* orthorhombic CuAlTe2 [Pna2_1]: derived from a search for surface states (r²SCAN+rVV10) (remark: may differ on a face or cut of like energy) share of the crystal's semilocal gap that the face keeps 75 %
* monoclinic ScTi8O6 [P2/m], (001) surface plane: r²SCAN work function 2.66 eV
* triclinic CrSn2O4(PO4)2 [P-1]: r²SCAN+rVV10 shear modulus 33 GPa, Young's modulus 81 GPa
* HfOS [P4/nmm], interstitial H: r²SCAN+rVV10, against HSE06's band edges defect's donor level, below the conduction-band bottom 0.18 eV, defect's acceptor level, above the valence-band top 1.78 eV, defect's deepest level, from the nearer band edge 0.18 eV, formation energy of interstitial H⁺ at the valence-band top 1.12 eV
* monoclinic CoNb4S9 [Cm]: r²SCAN+rVV10 magnetic moment 0.00 μB/atom
* CoTaTe2 [Pmna]: r²SCAN+rVV10 density 9.11 g/cm³, energy above competing phases 90 meV/atom, cohesive energy 4.88 eV/atom, states at Fermi level 0.53 per eV per atom
* Cs4Cd6S9 [P1]: r²SCAN shear modulus 9 GPa, Young's modulus 24 GPa
* trigonal Na2BaTe2 [P-3m1], (01-11) surface plane: r²SCAN surface energy 0.26 J/m2
* rhombohedral Pd4Pt11Hg2Bi12Te2 [R-3m]: r²SCAN+rVV10 density 13.73 g/cm³, energy above competing phases 41 meV/atom, cohesive energy 4.19 eV/atom, states at Fermi level 0.48 per eV per atom
* hexagonal Mg35Se [P-6m2]: r²SCAN volume 22.3 Å³/atom
* TlLa2O2 [I4/mmm]: r²SCAN volume 23.7 Å³/atom
* orthorhombic Sc2Zr7N10 [Cmcm], (001) surface plane: r²SCAN work function 3.65 eV